Ga8PN5As2 (Imm2) was studied in DFT-PBEsol, where its volume per atom equals 14.9 A^3/atom.
A 2D sheet of gamma-HAlO2 (Cmc2_1) (3-layer) was studied in HSE06@PBE, where its calculated direct band gap equals 6.085 eV.
Within DFT-PBEsol, the (111) face of MgLa3 (Pm-3m) (5.8 Å thick layer) is found to have a work function of 3.18 eV.
ordered Sn0.5Ge0.5N (Ima2) was studied in DFT-PBEsol, where its unit cell dimension a equals 5.632 Å, its b-axis length equals 7.698 Å, its c-axis length equals 5.098 Å, its theoretical density equals 6.591 g/cm^3, its average nearest-neighbour interatomic distance equals 1.961 Å and its minimum nearest-neighbour distance equals 1.843 Å.